{"compound": "Ti2BN", "space_group": "Cmcm", "method": "HSE12", "density of states within about 0.4 eV of the Fermi level [states/eV per atom]": 0.243}
{"compound": "CaMgIn", "space_group": "P31m, no. 157", "system": "neutral Mg-on-In antisite defect (MgIn) (next to 3 Ca and 6 Mg), 27-atom cell", "method": "DFT-r2SCAN", "density of states within about 0.4 eV of the Fermi level [states/eV per atom]": 0.530}
{"compound": "Ta₅Pd₂", "space_group": "I4/mmm, no. 139", "system": "Hf incorporated on the Ta sublattice (HfTa) (next to 5 Pd and 9 Ta), 1 in 25", "method": "DFT-PBEsol", "density of states within about 0.4 eV of the Fermi level [states/eV per atom]": 0.845}
{"compound": "Y₄Au₃Zn", "space_group": "P4/mmm, no. 123", "system": "Mg incorporated on the Zn sublattice (MgZn), 1 in 4", "method": "DFT-r2SCAN", "density of states within about 0.4 eV of the Fermi level [states/eV per atom]": 0.617}
{"compound": "BaBi₄O₆Cl₂", "space_group": "I4/mmm, no. 139", "system": "neutral O vacancy (VO) (next to 2 Bi), 26-atom cell", "method": "rVV10", "density of states within about 0.4 eV of the Fermi level [states/eV per atom]": 0.108}
{"compound": "B1 hafnium mononitride", "system": "As incorporated on the N sublattice (AsN), 1 in 27", "method": "SCAN+rVV10", "density of states within about 0.4 eV of the Fermi level [states/eV per atom]": 0.291}
{"compound": "VNbCSn", "space_group": "P3̄m1, no. 164", "system": "Cr incorporated on the vanadium sublattice (Cr_{V}), 1 in 8", "method": "DFT-PBEsol", "density of states within about 0.4 eV of the Fermi level [states/eV per atom]": 0.654, "spin polarisation near the Fermi level [%]": 3.01, "net spin moment of the cell [μB]": 0.907, "largest spin moment on one atom [μB]": 0.632}
{"compound": "Ge₇C", "space_group": "Pmm2, no. 25", "system": "P incorporated on the Ge sublattice (PGe) (site 2 of 5), 7.14% P", "method": "DFT-PBEsol", "density of states within about 0.4 eV of the Fermi level [states/eV per atom]": 0.156}
{"compound": "Ta₂Sn₃S₂Se₈", "space_group": "P3m1, no. 156", "system": "neutral Se vacancy (VSe) (site 3 of 8), 45-atom cell", "method": "SCAN+rVV10", "remark": "doubtful: the cells may differ in a second way, such as a distortion that only some of them made, so their differences needn't come from the stated change", "density of states within about 0.4 eV of the Fermi level [states/eV per atom]": 0.218}
{"compound": "C15 Laves phase TaV₂", "system": "Sb incorporated on the vanadium sublattice (Sb_{V}), 1 in 16", "method": "MS-B86bl", "density of states within about 0.4 eV of the Fermi level [states/eV per atom]": 0.932}
{"compound": "CaLa₂SbN", "space_group": "P4/mmm, no. 123", "system": "neutral O interstitial defect (Oᵢ), 30-atom cell", "method": "DFT (LDA)", "density of states within about 0.4 eV of the Fermi level [states/eV per atom]": 0.589}
{"compound": "Au₅Cu", "space_group": "P6̄2m, no. 189", "system": "neutral Au vacancy (VAu) (next to 10 Au and 2 Cu), 36-atom cell", "method": "r2SCAN+rVV10", "density of states within about 0.4 eV of the Fermi level [states/eV per atom]": 0.315}
{"compound": "Ni₂InO₄", "space_group": "I4₁/amd, no. 141", "method": "DFT-r2SCAN", "density of states within about 0.4 eV of the Fermi level [states/eV per atom]": 0.353, "spin polarisation near the Fermi level [%]": 99.17, "largest spin moment on one atom [μB]": 1.310}
{"compound": "ordered Ta₀.₅Nb₀.₅C", "space_group": "P31m, no. 157", "method": "DFT-HSE06", "density of states within about 0.4 eV of the Fermi level [states/eV per atom]": 0.334}
{"compound": "WCr₄Al", "space_group": "F4̄3m, no. 216", "system": "Sb incorporated on the Cr sublattice (SbCr), 1 in 16", "method": "DFT-PBEsol", "density of states within about 0.4 eV of the Fermi level [states/eV per atom]": 0.674}
{"compound": "Ti₆Ni₇Al₁₆", "space_group": "Fm3̄m, no. 225", "system": "neutral Ni vacancy (VNi) (site 1 of 2), 29-atom cell", "method": "BEEF-vdW", "density of states within about 0.4 eV of the Fermi level [states/eV per atom]": 0.503}